Relaxed structures from a DFT study of P on Ag's site at the coherent twin boundary on (111) in Ag (Fm-3m)

They can include metastable forms, forms that only their symmetry keeps from distorting, and reference structures, such as a clean host or a free molecule. Many lattices were held, and may come from another functional. Learned potentials proposed many of the starting structures, and made any amorphous part.

A periodic cell with the fault and a point defect at one site (167 Ag and 1 P atoms), relaxed in r2SCAN:
168
Lattice="8.7106 -5.0291 0 0 10.0582 0 0 0 33.2291" pbc="T T T"
Ag 5.814 -3.356 2.365
Ag 1.451 -0.838 2.365
Ag 4.359 -0.84 2.354
Ag 7.259 -0.834 2.354
Ag 0 1.676 2.365
Ag 2.897 1.673 2.365
Ag 5.804 1.674 2.354
Ag 1.452 4.195 2.354
Ag 4.352 4.189 2.354
Ag 7.26 4.191 2.365
Ag 0 6.713 2.365
Ag 2.907 6.704 2.354
Ag 7.267 -4.196 4.743
Ag 2.918 -1.684 4.721
Ag 5.815 -1.679 4.727
Ag 1.444 0.834 4.743
Ag 4.349 0.833 4.727
Ag 7.257 0.846 4.727
Ag 2.896 3.35 4.727
Ag 5.793 3.345 4.721
Ag 0 3.369 4.721
Ag 1.453 5.875 4.727
Ag 4.362 5.862 4.727
Ag 0 8.391 4.743
Ag 4.356 -2.515 7.103
Ag 7.263 -2.519 7.103
P 0 0 7.103
Ag 2.897 -0.001 7.103
Ag 5.807 0 7.103
Ag 1.447 2.51 7.103
Ag 4.354 2.514 7.103
Ag 7.261 2.521 7.103
Ag 0 5.03 7.103
Ag 2.904 5.029 7.103
Ag 5.813 5.028 7.103
Ag 1.45 7.55 7.103
Ag 7.267 -4.196 9.462
Ag 2.918 -1.684 9.484
Ag 5.815 -1.679 9.478
Ag 1.444 0.834 9.462
Ag 4.349 0.833 9.478
Ag 7.257 0.846 9.478
Ag 2.896 3.35 9.478
Ag 5.793 3.345 9.484
Ag 0 3.369 9.484
Ag 1.453 5.875 9.478
Ag 4.362 5.862 9.478
Ag 0 8.391 9.462
Ag 5.814 -3.356 11.84
Ag 1.451 -0.838 11.84
Ag 0 1.676 11.84
Ag 2.897 1.673 11.84
Ag 7.26 4.191 11.84
Ag 0 6.713 11.84
Ag 4.359 -0.84 11.851
Ag 7.259 -0.834 11.851
Ag 5.804 1.674 11.851
Ag 1.452 4.195 11.851
Ag 4.352 4.189 11.851
Ag 2.907 6.704 11.851
Ag 4.359 -2.517 14.216
Ag 7.26 -2.516 14.219
Ag 0 0 14.221
Ag 2.902 -0.001 14.219
Ag 5.807 0 14.222
Ag 1.45 2.513 14.219
Ag 4.352 2.513 14.216
Ag 7.259 2.517 14.219
Ag 0 5.033 14.216
Ag 2.904 5.029 14.222
Ag 5.809 5.029 14.219
Ag 1.451 7.546 14.219
Ag 7.259 -4.191 16.595
Ag 2.904 -1.677 16.592
Ag 5.807 -1.677 16.592
Ag 1.452 0.838 16.595
Ag 4.355 0.838 16.592
Ag 7.259 0.838 16.592
Ag 0 3.353 16.592
Ag 2.904 3.353 16.592
Ag 5.807 3.353 16.592
Ag 1.452 5.867 16.592
Ag 4.356 5.867 16.592
Ag 0 8.382 16.595
Ag 5.807 -3.353 18.967
Ag 1.452 -0.838 18.967
Ag 4.355 -0.836 18.966
Ag 7.257 -0.839 18.966
Ag 0 1.677 18.967
Ag 2.904 1.677 18.967
Ag 5.809 1.676 18.966
Ag 1.453 4.19 18.966
Ag 4.355 4.193 18.966
Ag 7.259 4.191 18.967
Ag 0 6.705 18.967
Ag 2.902 6.705 18.966
Ag 4.355 -2.514 21.339
Ag 7.259 -2.516 21.34
Ag 0 0 21.341
Ag 2.902 0 21.34
Ag 5.807 0 21.34
Ag 1.451 2.513 21.34
Ag 4.356 2.515 21.339
Ag 7.26 2.515 21.34
Ag 0 5.028 21.339
Ag 2.904 5.029 21.34
Ag 5.808 5.029 21.34
Ag 1.451 7.545 21.34
Ag 7.258 -4.191 23.717
Ag 2.902 -1.675 23.717
Ag 5.808 -1.676 23.717
Ag 1.452 0.839 23.717
Ag 4.355 0.837 23.717
Ag 7.258 0.839 23.717
Ag 0 3.351 23.717
Ag 2.902 3.353 23.717
Ag 5.809 3.354 23.717
Ag 1.452 5.868 23.717
Ag 4.356 5.866 23.717
Ag 0 8.381 23.717
Ag 4.355 -2.514 26.095
Ag 7.259 -2.516 26.095
Ag 0 0 26.093
Ag 2.902 0 26.095
Ag 5.807 0 26.094
Ag 1.451 2.513 26.095
Ag 4.356 2.515 26.095
Ag 7.26 2.515 26.095
Ag 0 5.028 26.095
Ag 2.904 5.029 26.094
Ag 5.808 5.029 26.095
Ag 1.451 7.545 26.095
Ag 5.807 -3.353 28.467
Ag 1.452 -0.838 28.468
Ag 4.355 -0.836 28.468
Ag 7.257 -0.839 28.468
Ag 0 1.677 28.468
Ag 2.904 1.677 28.467
Ag 5.809 1.676 28.468
Ag 1.453 4.19 28.468
Ag 4.355 4.193 28.468
Ag 7.259 4.191 28.468
Ag 0 6.705 28.467
Ag 2.902 6.705 28.468
Ag 7.259 -4.191 30.84
Ag 2.904 -1.677 30.843
Ag 5.807 -1.677 30.842
Ag 1.452 0.838 30.84
Ag 4.355 0.838 30.842
Ag 7.259 0.838 30.842
Ag 0 3.353 30.843
Ag 2.904 3.353 30.842
Ag 5.807 3.353 30.843
Ag 1.452 5.867 30.842
Ag 4.356 5.867 30.842
Ag 0 8.382 30.84
Ag 4.359 -2.517 33.218
Ag 7.26 -2.516 33.216
Ag 0 0 33.214
Ag 2.902 -0.001 33.216
Ag 5.807 0 33.213
Ag 1.45 2.513 33.216
Ag 4.352 2.513 33.218
Ag 7.259 2.517 33.216
Ag 0 5.033 33.218
Ag 2.904 5.029 33.213
Ag 5.809 5.029 33.216
Ag 1.451 7.546 33.216

A periodic cell with the fault and a point defect at one site (167 Ag and 1 P atoms), relaxed in r2SCAN:
168
Lattice="8.7106 -5.0291 0 0 10.0582 0 0 0 33.2291" pbc="T T T"
Ag 4.369 -0.846 2.345
Ag 1.452 4.207 2.345
Ag 7.245 4.183 2.345
Ag 1.452 -0.83 2.366
Ag 7.267 -0.841 2.357
Ag 0.007 1.672 2.366
Ag 2.897 1.672 2.366
Ag 5.8 1.671 2.357
Ag 8.709 1.685 2.357
Ag 4.347 4.188 2.357
Ag 2.905 6.714 2.357
Ag 5.814 6.7 2.357
Ag 7.268 -4.191 4.727
Ag 2.899 -1.669 4.727
Ag 5.807 -1.676 4.725
P 1.452 0.838 4.728
Ag 4.346 0.838 4.727
Ag 7.259 0.838 4.725
Ag 0.004 3.345 4.727
Ag 2.899 3.345 4.727
Ag 5.807 3.353 4.725
Ag 1.452 5.867 4.725
Ag 4.355 5.867 4.725
Ag 0.005 8.39 4.727
Ag 4.349 -2.511 7.099
Ag 7.244 -2.506 7.113
Ag 0.007 0.004 7.092
Ag 2.897 0.004 7.092
Ag 5.801 0.004 7.099
Ag 1.452 2.507 7.092
Ag 4.37 2.523 7.113
Ag 7.265 2.518 7.099
Ag 0 5.022 7.099
Ag 2.903 5.022 7.099
Ag 5.814 5.033 7.099
Ag 1.452 7.527 7.113
Ag 7.263 -4.192 9.47
Ag 2.902 -1.672 9.47
Ag 5.805 -1.675 9.483
Ag 1.452 0.838 9.47
Ag 4.351 0.837 9.47
Ag 7.259 0.838 9.475
Ag 0.003 3.35 9.47
Ag 2.901 3.35 9.47
Ag 5.81 3.354 9.483
Ag 1.452 5.864 9.483
Ag 4.355 5.867 9.475
Ag 0.001 8.386 9.47
Ag 5.81 -3.354 11.846
Ag 1.452 -0.836 11.846
Ag 4.355 -0.838 11.847
Ag 7.261 -0.84 11.846
Ag 0.002 1.675 11.846
Ag 2.902 1.675 11.846
Ag 5.805 1.675 11.846
Ag 1.452 4.19 11.847
Ag 4.353 4.189 11.846
Ag 7.259 4.191 11.847
Ag 0 6.708 11.846
Ag 2.903 6.708 11.846
Ag 4.356 -2.515 14.219
Ag 7.26 -2.515 14.222
Ag 0.001 0 14.223
Ag 2.903 0 14.223
Ag 5.808 0 14.219
Ag 1.452 2.514 14.223
Ag 4.354 2.514 14.222
Ag 7.258 2.514 14.219
Ag 0 5.03 14.219
Ag 2.904 5.03 14.219
Ag 5.806 5.029 14.219
Ag 1.452 7.545 14.222
Ag 7.258 -4.191 16.594
Ag 2.904 -1.677 16.594
Ag 5.807 -1.676 16.595
Ag 1.452 0.838 16.597
Ag 4.356 0.838 16.594
Ag 7.259 0.838 16.592
Ag 0 3.353 16.594
Ag 2.904 3.353 16.594
Ag 5.807 3.353 16.595
Ag 1.452 5.867 16.595
Ag 4.355 5.867 16.592
Ag 0 8.381 16.594
Ag 5.807 -3.353 18.967
Ag 1.452 -0.838 18.969
Ag 4.353 -0.837 18.968
Ag 7.259 -0.838 18.967
Ag 0 1.676 18.969
Ag 2.903 1.676 18.969
Ag 5.807 1.676 18.967
Ag 1.452 4.189 18.968
Ag 4.355 4.191 18.967
Ag 7.261 4.192 18.968
Ag -0.001 6.706 18.967
Ag 2.904 6.706 18.967
Ag 4.354 -2.515 21.341
Ag 7.259 -2.515 21.341
Ag 0 0 21.341
Ag 2.904 0 21.341
Ag 5.807 0.001 21.341
Ag 1.452 2.515 21.341
Ag 4.355 2.515 21.341
Ag 7.26 2.515 21.341
Ag -0.001 5.028 21.341
Ag 2.904 5.028 21.341
Ag 5.808 5.03 21.341
Ag 1.452 7.544 21.341
Ag 7.261 -4.191 23.718
Ag 2.903 -1.675 23.718
Ag 5.807 -1.676 23.719
Ag 1.452 0.838 23.718
Ag 4.354 0.838 23.718
Ag 7.259 0.838 23.718
Ag 0.001 3.351 23.718
Ag 2.903 3.351 23.718
Ag 5.807 3.353 23.719
Ag 1.452 5.867 23.719
Ag 4.355 5.867 23.718
Ag 0.001 8.383 23.718
Ag 7.259 -2.515 26.095
Ag 0 0 26.095
Ag 2.904 0 26.095
Ag 5.807 0.002 26.095
Ag 8.709 -0.001 26.095
Ag 1.452 2.515 26.095
Ag 4.355 2.514 26.095
Ag 7.26 2.514 26.095
Ag 2.905 5.028 26.095
Ag 5.807 5.031 26.095
Ag 1.452 7.544 26.095
Ag 4.354 7.543 26.095
Ag 5.807 -3.352 28.469
Ag 1.452 -0.838 28.467
Ag 4.355 -0.838 28.469
Ag 7.259 -0.838 28.469
Ag 0 1.676 28.467
Ag 2.904 1.676 28.467
Ag 5.807 1.677 28.469
Ag 1.452 4.191 28.469
Ag 4.356 4.191 28.469
Ag 7.259 4.191 28.469
Ag 0 6.705 28.469
Ag 2.903 6.705 28.469
Ag 7.26 -4.192 30.842
Ag 2.903 -1.675 30.842
Ag 5.809 -1.678 30.846
Ag 1.452 0.838 30.839
Ag 4.354 0.838 30.842
Ag 7.259 0.838 30.839
Ag 0.001 3.352 30.842
Ag 2.902 3.352 30.842
Ag 5.805 3.351 30.846
Ag 1.452 5.87 30.846
Ag 4.355 5.867 30.839
Ag 0 8.383 30.842
Ag 4.359 -2.517 33.211
Ag 7.265 -2.518 33.22
Ag 0.001 0.001 33.217
Ag 2.903 0.001 33.217
Ag 5.811 -0.002 33.211
Ag 1.452 2.513 33.217
Ag 4.349 2.511 33.22
Ag 7.255 2.512 33.211
Ag 0 5.033 33.211
Ag 2.904 5.033 33.211
Ag 5.803 5.027 33.211
Ag 1.452 7.551 33.22

A periodic cell with the fault and a point defect at one site (167 Ag and 1 P atoms), relaxed in r2SCAN:
168
Lattice="8.7106 -5.0291 0 0 10.0582 0 0 0 33.2291" pbc="T T T"
Ag 5.807 -3.353 2.354
Ag 1.456 -0.831 2.354
Ag 4.351 -0.831 2.354
Ag 7.259 -0.838 2.354
Ag 0.008 1.676 2.354
P 2.904 1.676 2.354
Ag 5.799 1.676 2.354
Ag 1.456 4.184 2.354
Ag 4.351 4.184 2.354
Ag 7.259 4.191 2.354
Ag 0 6.705 2.354
Ag 2.904 6.705 2.354
Ag 7.267 -4.184 4.723
Ag 5.797 -1.673 4.723
Ag 8.695 -1.667 4.736
Ag 1.459 0.842 4.715
Ag 4.348 0.842 4.715
Ag 7.251 0.845 4.723
Ag 2.904 3.345 4.715
Ag 5.822 3.362 4.736
Ag 1.45 5.857 4.723
Ag 4.357 5.857 4.723
Ag 0.01 8.385 4.723
Ag 2.904 8.364 4.736
Ag 7.254 -2.512 7.104
Ag 0.006 0.004 7.095
Ag 2.904 0 7.096
Ag 5.801 0.004 7.095
Ag 8.706 0.003 7.104
Ag 1.452 2.515 7.096
Ag 4.355 2.515 7.096
Ag 7.264 2.517 7.104
Ag 2.904 5.022 7.095
Ag 5.812 5.032 7.104
Ag 1.451 7.538 7.104
Ag 4.356 7.538 7.104
Ag 7.262 -4.191 9.477
Ag 2.904 -1.676 9.474
Ag 5.806 -1.673 9.477
Ag 1.454 0.839 9.475
Ag 4.353 0.839 9.475
Ag 7.256 0.838 9.477
Ag 0.001 3.352 9.474
Ag 2.904 3.35 9.475
Ag 5.806 3.352 9.474
Ag 1.454 5.865 9.477
Ag 4.353 5.865 9.477
Ag 0.001 8.385 9.477
Ag 5.807 -3.353 11.847
Ag 1.452 -0.837 11.85
Ag 4.355 -0.837 11.85
Ag 0.001 1.676 11.85
Ag 5.806 1.676 11.85
Ag 1.453 4.19 11.85
Ag 4.355 4.19 11.85
Ag 0 6.705 11.847
Ag 7.26 -0.839 11.851
Ag 2.904 1.676 11.851
Ag 7.258 4.19 11.851
Ag 2.904 6.707 11.851
Ag 4.356 -2.514 14.223
Ag 7.258 -2.516 14.223
Ag 0.001 0.001 14.224
Ag 2.904 0 14.224
Ag 5.806 0.001 14.224
Ag 1.452 2.514 14.224
Ag 4.355 2.514 14.224
Ag 7.259 2.513 14.223
Ag 0.001 5.03 14.223
Ag 2.904 5.028 14.224
Ag 5.806 5.03 14.223
Ag 1.451 7.544 14.223
Ag 7.259 -4.19 16.596
Ag 2.904 -1.675 16.595
Ag 5.806 -1.677 16.596
Ag 1.452 0.838 16.598
Ag 4.355 0.838 16.598
Ag 7.259 0.839 16.596
Ag 0.002 3.352 16.595
Ag 2.904 3.353 16.598
Ag 5.806 3.352 16.595
Ag 1.451 5.867 16.596
Ag 4.356 5.867 16.596
Ag 0.001 8.381 16.596
Ag 5.807 -3.353 18.969
Ag 1.452 -0.838 18.969
Ag 4.355 -0.838 18.969
Ag 7.259 -0.838 18.969
Ag 0 1.676 18.969
Ag 2.904 1.676 18.969
Ag 5.807 1.676 18.969
Ag 1.452 4.191 18.969
Ag 4.355 4.191 18.969
Ag 7.259 4.191 18.969
Ag 0 6.705 18.969
Ag 2.904 6.706 18.969
Ag 4.356 -2.514 21.341
Ag 7.259 -2.515 21.341
Ag 0.002 0.001 21.342
Ag 2.904 0 21.34
Ag 5.806 0.001 21.342
Ag 1.452 2.515 21.34
Ag 4.355 2.515 21.34
Ag 7.259 2.514 21.341
Ag 0.001 5.029 21.341
Ag 2.904 5.027 21.342
Ag 5.806 5.029 21.341
Ag 1.451 7.544 21.341
Ag 7.259 -4.19 23.718
Ag 2.904 -1.675 23.717
Ag 5.806 -1.677 23.718
Ag 1.452 0.838 23.719
Ag 4.355 0.838 23.719
Ag 7.259 0.839 23.718
Ag 0.001 3.352 23.717
Ag 2.904 3.353 23.719
Ag 5.806 3.352 23.717
Ag 1.451 5.867 23.718
Ag 4.356 5.867 23.718
Ag 0.001 8.381 23.718
Ag 4.355 -2.514 26.095
Ag 7.259 -2.514 26.095
Ag 0 0 26.095
Ag 2.904 0 26.094
Ag 5.807 0 26.095
Ag 1.452 2.515 26.094
Ag 4.355 2.515 26.094
Ag 7.258 2.515 26.095
Ag 0 5.029 26.095
Ag 2.904 5.029 26.095
Ag 5.807 5.029 26.095
Ag 1.452 7.544 26.095
Ag 5.807 -3.353 28.463
Ag 1.452 -0.836 28.469
Ag 4.355 -0.836 28.469
Ag 7.262 -0.84 28.471
Ag 0.001 1.675 28.469
Ag 2.904 1.676 28.466
Ag 5.806 1.675 28.469
Ag 1.453 4.19 28.469
Ag 4.354 4.19 28.469
Ag 7.256 4.189 28.471
Ag 0 6.705 28.463
Ag 2.904 6.709 28.471
Ag 2.904 -1.669 30.846
Ag 5.811 -1.679 30.836
Ag 1.452 0.838 30.845
Ag 4.355 0.838 30.845
Ag 7.264 0.836 30.836
Ag 0.007 3.349 30.846
Ag 5.8 3.349 30.846
Ag 8.706 3.35 30.836
Ag 2.904 3.352 30.845
Ag 1.451 5.872 30.836
Ag 4.356 5.872 30.836
Ag 7.254 5.865 30.836
Ag 4.357 -2.505 33.213
Ag 7.266 -2.521 33.213
Ag 2.904 0.008 33.221
Ag 5.822 -0.009 33.2
Ag 1.459 2.51 33.221
Ag 4.348 2.51 33.221
Ag 7.251 2.508 33.213
Ag 0.01 5.026 33.213
Ag 2.904 5.047 33.2
Ag 5.797 5.026 33.213
Ag 8.695 5.02 33.2
Ag 1.45 7.554 33.213

A periodic cell with the fault and a point defect at one site (167 Ag and 1 P atoms), relaxed in r2SCAN:
168
Lattice="8.7106 -5.0291 0 0 10.0582 0 0 0 33.2291" pbc="T T T"
Ag 1.445 -0.835 2.345
Ag 0 1.669 2.345
Ag 7.265 4.195 2.345
Ag 5.795 -3.346 2.364
Ag 4.349 -0.833 2.352
Ag 7.258 -0.846 2.352
Ag 2.916 1.684 2.364
Ag 5.814 1.679 2.352
Ag 1.453 4.183 2.352
Ag 4.361 4.196 2.352
Ag 0 6.691 2.364
Ag 2.896 6.708 2.352
Ag 7.26 -4.191 4.722
Ag 2.898 -1.673 4.72
Ag 5.804 -1.674 4.727
Ag 1.451 0.838 4.722
Ag 4.359 0.84 4.727
Ag 7.258 0.835 4.727
Ag 0 3.346 4.72
Ag 2.906 3.355 4.727
Ag 5.813 3.356 4.72
Ag 1.452 5.864 4.727
Ag 4.352 5.869 4.727
Ag 0 8.383 4.722
Ag 4.353 -2.513 7.098
Ag 7.258 -2.516 7.101
Ag 0 0 7.105
Ag 2.902 0.001 7.101
Ag 5.807 0 7.104
Ag 1.452 2.513 7.101
Ag 4.358 2.516 7.098
Ag 7.261 2.515 7.101
Ag 0 5.026 7.098
Ag 2.904 5.029 7.104
Ag 5.808 5.03 7.101
Ag 1.45 7.544 7.101
Ag 7.259 -4.191 9.48
Ag 2.902 -1.676 9.478
Ag 5.806 -1.676 9.477
Ag 1.452 0.838 9.48
Ag 4.356 0.839 9.477
Ag 7.259 0.837 9.477
Ag 0 3.351 9.478
Ag 2.905 3.353 9.477
Ag 5.808 3.354 9.478
Ag 1.451 5.866 9.477
Ag 4.355 5.868 9.477
Ag 0 8.382 9.48
Ag 5.807 -3.353 11.851
Ag 1.452 -0.838 11.852
Ag 4.355 -0.836 11.851
Ag 7.257 -0.839 11.851
Ag 0 1.676 11.852
Ag 2.904 1.676 11.851
Ag 5.809 1.676 11.851
Ag 1.453 4.19 11.851
Ag 4.356 4.193 11.851
Ag 7.259 4.191 11.852
Ag 0 6.705 11.851
Ag 2.902 6.705 11.851
Ag 4.355 -2.514 14.223
Ag 7.26 -2.516 14.224
Ag 0 0 14.224
Ag 2.902 0 14.224
Ag 5.807 0 14.223
Ag 1.451 2.513 14.224
Ag 4.356 2.515 14.223
Ag 7.259 2.516 14.224
Ag 0 5.029 14.223
Ag 2.904 5.029 14.223
Ag 5.808 5.029 14.224
Ag 1.451 7.545 14.224
Ag 7.259 -4.191 16.595
Ag 2.903 -1.676 16.596
Ag 5.808 -1.676 16.595
Ag 1.452 0.838 16.595
Ag 4.355 0.837 16.595
Ag 7.258 0.839 16.595
Ag 0 3.352 16.596
Ag 2.902 3.353 16.595
Ag 5.808 3.353 16.596
Ag 1.452 5.868 16.595
Ag 4.356 5.866 16.595
Ag 0 8.382 16.595
Ag 5.809 -3.354 18.968
Ag 1.452 -0.838 18.968
Ag 4.356 -0.837 18.968
Ag 7.258 -0.838 18.968
Ag 0 1.676 18.968
Ag 2.901 1.675 18.968
Ag 5.808 1.676 18.968
Ag 1.452 4.191 18.968
Ag 4.355 4.192 18.968
Ag 7.259 4.191 18.968
Ag 0 6.708 18.968
Ag 2.903 6.705 18.968
Ag 4.356 -2.515 21.34
Ag 7.259 -2.514 21.34
Ag 0 0 21.339
Ag 2.904 -0.001 21.34
Ag 5.807 0 21.342
Ag 1.452 2.515 21.34
Ag 4.355 2.514 21.34
Ag 7.258 2.514 21.34
Ag 0 5.03 21.34
Ag 2.904 5.029 21.342
Ag 5.807 5.029 21.34
Ag 1.452 7.544 21.34
Ag 7.259 -4.191 23.716
Ag 2.904 -1.676 23.718
Ag 5.808 -1.676 23.719
Ag 1.452 0.838 23.716
Ag 4.355 0.838 23.719
Ag 7.259 0.839 23.719
Ag 0 3.353 23.718
Ag 2.903 3.353 23.719
Ag 5.807 3.353 23.718
Ag 1.452 5.868 23.719
Ag 4.356 5.867 23.719
Ag 0 8.382 23.716
Ag 4.357 -2.516 26.099
Ag 7.26 -2.515 26.095
Ag 0 0 26.092
Ag 2.902 -0.001 26.095
Ag 5.807 0 26.093
Ag 1.451 2.514 26.095
Ag 4.353 2.513 26.099
Ag 7.259 2.516 26.095
Ag 0 5.031 26.099
Ag 2.904 5.029 26.093
Ag 5.808 5.029 26.095
Ag 1.452 7.545 26.095
Ag 5.813 -3.356 28.473
Ag 1.451 -0.838 28.47
Ag 4.359 -0.839 28.465
Ag 7.258 -0.835 28.465
Ag 0 1.675 28.47
Ag 2.898 1.673 28.473
Ag 5.804 1.674 28.465
Ag 1.452 4.195 28.465
Ag 4.352 4.19 28.465
Ag 7.26 4.191 28.47
Ag 0 6.712 28.473
Ag 2.906 6.703 28.465
Ag 7.265 -4.195 30.848
Ag 2.916 -1.683 30.829
Ag 5.814 -1.679 30.841
Ag 1.445 0.835 30.848
Ag 4.349 0.833 30.841
Ag 7.258 0.846 30.841
Ag 2.896 3.35 30.841
Ag 5.795 3.346 30.829
Ag 0 3.367 30.829
Ag 1.453 5.875 30.841
Ag 4.361 5.863 30.841
Ag 0 8.389 30.848
Ag 4.355 -2.515 33.21
Ag 7.263 -2.522 33.21
P 0 0 33.211
Ag 2.895 0 33.21
Ag 5.807 0 33.211
Ag 1.448 2.507 33.21
Ag 4.355 2.515 33.21
Ag 7.263 2.522 33.21
Ag 0 5.029 33.21
Ag 2.904 5.029 33.211
Ag 5.815 5.029 33.21
Ag 1.448 7.551 33.21
